{"compound": "AlCu₂Co₂(001) surface", "space_group": "I4/mmm, No. 139", "system": "14.2 Å thick layer", "method": "DFT (r2SCAN)", "net magnetic moment [μB/atom]": 0.43}
{"compound": "NiCo₂", "system": "(001)-cut slab, slab thickness ca. 10 Å, Miller indices {100} in the underlying cubic lattice, Rh substitution at the outermost Co positions", "method": "DFT (PBEsol)", "net magnetic moment [μB/atom]": 1.23}